First-principles data

| Formula | System | Functional | Remark | Result |
|---|---|---|---|---|
| H solute at the Cu Σ5(310)[001] STGB (fcc) | interstitial solute, N/A = 2.47 nm⁻² | PBEsol + Landauer transport | the same calculation in r2SCAN missed its lab check on pure metals' clean boundaries; may not be converged | solute-induced increase in specific grain boundary resistance 0.044 fΩ m²; area-specific resistance 0.195 fΩ m²; average reflection probability R 18.3 %; ballistic Landauer conductance per unit area 0.9371 ×10¹⁵ S/m² |
| asymmetric Σ23 high-angle grain boundary of bcc Mo, (5 1̄4 3)/(5̄ 1̄3 6), 40.5°, hosting an O interstitial | site ranked 27 of 86 by stability with a machine-learned interatomic potential (1 = most stable), 0.66 solute atoms/nm² | r²SCAN + Landauer transport | this method missed its lab check on pure metals' clean boundaries | solute-induced increase in specific grain boundary resistance 0.038 fΩ m²; area-specific resistance 0.965 fΩ m²; average probability that an electron coming from the (5 1̄4 3) grain is reflected 54.4 %; average probability that an electron coming from the (5̄ 1̄3 6) grain is reflected 53.7 %; ballistic Landauer conductance per unit area 0.5598 ×10¹⁵ S/m² |
| Al-on-Ru substitutional defect at a CsCl-type RuAl asymmetric grain boundary (Σ27, 35.4°, (1 4̄ 1)/(1̄1 4̄ 5)) | most stable configuration found, antisite areal density 1.77 nm⁻² | LAK + Landauer transport | the same calculation in r2SCAN missed its lab check on pure metals' clean boundaries; includes any change in the boundary's own structure | solute-induced increase in specific grain boundary resistance -0.086 fΩ m² |
| Al substituting for Cu at the (211) twin boundary in θ-CuAl2 | number of solute atoms per unit GB area = 1.36 nm⁻² | r²SCAN + Landauer transport | this method missed its lab check on pure metals' clean boundaries; may include another fault beside the boundary; may not be converged | solute-induced increase in specific grain boundary resistance 0.022 fΩ m²; area-specific resistance 0.936 fΩ m²; average reflection probability R 47.1 %; ballistic Landauer conductance per unit area 0.5031 ×10¹⁵ S/m² |